Simulation summary

crystal	case	method	remark	result
otherwise H-terminated 4H-SiC(0001)	reaction SiCl2(g) → SiCl2* (addition to dangling bonds; the Si atom bridges the two sites) at two neighbouring top atoms (bare Si and bare Si), 0.98 nm² simulation cell	r2SCAN+rVV10	its electronic state is in doubt	ZPE correction to the reaction energy, separated reactants → product 0.06 eV
Si(111) with a monolayer of F (one on each outermost Si atom)	etch step (*Si)SiF3 + H2O(g) → *SiH + SiF3(OH)(g) (H2O breaking the last Si-Si back bond; once the site has reacted with 2 F2), lateral cell size: 1.15 nm²	r2SCAN+rVV10	an adsorbed atom starts beneath the surface; may include the relief of strain in an etched pit; other bonds change too	change in zero-point energy from isolated reactants to isolated products -0.01 eV
hexagonal wurtzite ZnO(0001) surface hydroxylated with 5.6 bridge-bonded OH per nm²	reaction O-H* + Hf(NEtMe)4 → O-Hf(NEtMe)3* + HNEtMe (first ligand exchange), 1.08 nm² simulation cell	r2SCAN+rVV10	other bonds change too; the polar slab has an unscreened field	zero-point correction to ΔE_rxn, from the separated reactants to the separated products 0.10 eV
aminated monoclinic HfO2 (001), bearing 3.8 bridging NH2 per nm² and 3.8 bridging OH per nm²	etch step HF(g) → F (on 1 Hf) + H (on 1 O) (HF splitting its H-F bond, starting over Hf and O), in-plane supercell area: 1.06 nm2	r2SCAN+rVV10	the surface is metastable, as it has a lower form	ZPE correction to the reaction energy (separated reactants → product) 0.10 eV
Ta2O5 glass	reaction Ta-O + NH3 → Ta-NH2 + H-O of one molecule with one Ta-O bond, one bond selected for low E_TS, r = 2.04 Å, CN(attacked Ta) = 6 O, CN(leaving O) = 2 Ta, θ(Ta–O–Ta) = 159°	r2SCAN+rVV10	a learned potential made the glass; other bonds change too; the attacked bond doesn't fully break; includes a lasting rearrangement of the glass	ZPE correction to the reaction energy (from the gas-phase molecule and pristine glass) 0.12 eV
Si(111) surface with its remaining dangling bonds terminated by H	reaction CH3* + H* → CH4(g) (recombinative desorption) at two neighbouring top atoms (Si-CH3 and Ge-H), 1.15 nm² simulation cell	r2SCAN+rVV10	a state with two lone dangling bonds may have a lower, spin-polarized form	change in zero-point energy on reaction to the separated products 0.01 eV
bare RuAl(110)	etch step HBr(g) → Br (on 2 Ru) + H (on 2 Ru) (HBr breaking its H-Br bond), 1.00 nm² cell	r2SCAN+rVV10	a state may be no true minimum; its electronic state is in doubt; r2SCAN+rVV10's magnetism here may be an artefact	ZPE correction to the reaction energy (separated reactants → product) 0.01 eV
surface-hydroxylated α-Al2O3(0001) with 15.3 OH_br per nm²	etch step *Al + *OH + HF(g) + NH3(g) → *Al-F + H2O(g) + NH3(g) (HF turning OH into H2O, with NH3 as the proton's relay), in-plane supercell area: 1.37 nm2	r2SCAN+rVV10	a surface atom is also pulled from its site	change in zero-point energy from the separated reactants to the separated products -0.01 eV
a-SiBCN containing 8 at.% H (Si28B24N54C8H10 cell)	reaction Si-C + NH3 → Si-NH2 + H-C of one molecule with one Si-C bond, at one 1.77 Å bond picked for a low transition state and for a low product, with the attacked Si bonded to 2 N and 1 C, and the leaving C to 1 B and 2 Si at angles of 110° and 117° to the bond	r2SCAN+rVV10	the glass is a bond-switching model; other bonds change too; this glass's gap and easiest reactions may be those of defects; the attacked bond doesn't fully break	ZPE correction to the reaction energy (from the gas-phase molecule and pristine glass) 0.10 eV
low-cristobalite SiO2(101) carrying 4.9 single silanol (≡Si–OH) sites per nm²	etch step (*O)3Hf(OH) + HCl(g) → (*O)3HfCl + H2O(g) (HCl replacing OH; Hf in place of the reacting Si atom), lateral cell size: 1.63 nm²	r2SCAN+rVV10	-	change in zero-point energy from isolated reactants to isolated products 0.07 eV
amorphous InGaZnO4	reaction In-O + H2O → In-OH + H-O of one molecule with one In-O bond, at one 2.1 Å bond picked for a low product, with the attacked In bonded to 5 O, and the leaving O to 2 In and 2 Zn at angles of 101°, 119° and 128° to the bond	r2SCAN+rVV10	a learned potential made the glass; other bonds change too; the molecule falls apart with no barrier; the attacked bond doesn't fully break	ZPE correction to the reaction energy (from the gas-phase molecule and pristine glass) 0.14 eV
W(110) with 0.9 Br per nm² on its terrace	etch step *WBr + *Br → WBr2(g) (the W is an adatom, and takes Br from the terrace), 1.13 nm² cell	r2SCAN+rVV10	the initial surface has a lower form; the open-shell product is less sure	zero-point vibrational energy correction to the reaction energy, final state the separated products -0.04 eV